{"compound": "(111) type-I clathrate Ba4Ag3Si20 surface", "method": "DFT-r2SCAN", "surface formation energy [J/m^2]": 0.81}
{"compound": "(010) NbMoO4 surface", "space_group": "Pbcn, no. 60", "method": "DFT-r2SCAN", "surface formation energy [J/m^2]": 1.97}
{"compound": "Ca3Cd2O5", "space_group": "Immm", "method": "r2SCAN+rVV10", "net spin moment [Bohr magnetons per atom]": 0.00}
{"compound": "Cs2ZnSnS4", "space_group": "Fddd", "system": "(001) surface", "method": "r2SCAN+rVV10", "surface formation energy [J/m^2]": 0.18}
{"compound": "(01-13) PtMo12S24 surface", "space_group": "P3m1, no. 156", "method": "r2SCAN+rVV10", "remark": "may be polar", "surface formation energy [J/m^2]": 1.19}
{"compound": "Pt8Sb", "space_group": "I4/mmm", "method": "DFT-r2SCAN", "calculated Eg [eV]": 0.00}
{"compound": "SrB2O3F2", "space_group": "P21/c, no. 14", "method": "DFT-r2SCAN", "net spin moment [Bohr magnetons per atom]": 0.00}
{"compound": "PmAl3", "space_group": "P63/mmc, no. 194", "method": "DFT-r2SCAN", "remark": "4f moments left out", "net spin moment [Bohr magnetons per atom]": 0.00}
{"compound": "HfTaTe", "space_group": "P4/nmm", "method": "r2SCAN+rVV10", "formation energy [eV/atom]": -0.52}
{"compound": "Cu3GaAl10O18", "space_group": "C2/m, no. 12", "method": "DFT-r2SCAN", "remark": "or more", "hole effective mass in the heaviest direction [m_0]": 50}
{"compound": "Hf2TiNbC4", "space_group": "P2/m, no. 10", "system": "Cu as a dilute alloying solute", "method": "DFT-r2SCAN", "solution energy of Cu [eV]": 2.59, "Cu dissolution enthalpy under solute-saturated conditions [eV]": 2.59, "volume change per Cu solute atom [Å3]": 8.7, "enthalpy of solution at saturation relative to that from the pure element [eV]": 0.00}
{"compound": "Ca3CdO4", "space_group": "I4/mmm, no. 139", "method": "DFT-r2SCAN", "compression modulus [GPa]": 123}
{"compound": "(001) AcInGe surface", "space_group": "Cmcm, no. 63", "method": "DFT-r2SCAN", "work function Φ [eV]": 2.78}
{"compound": "La17ScZn18Si18", "space_group": "P-62m, no. 189", "method": "DFT-r2SCAN", "remark": "the magnetic order is undecided", "net spin moment [Bohr magnetons per atom]": 0.04}
{"compound": "NaCrAs", "space_group": "P4/nmm, no. 129", "method": "r2SCAN+rVV10", "volume per atom [Å^3/atom]": 19.3}
{"compound": "CaBi2O4", "space_group": "C2/c, no. 15", "method": "DFT-HSE06", "formation energy [eV/atom]": -1.70}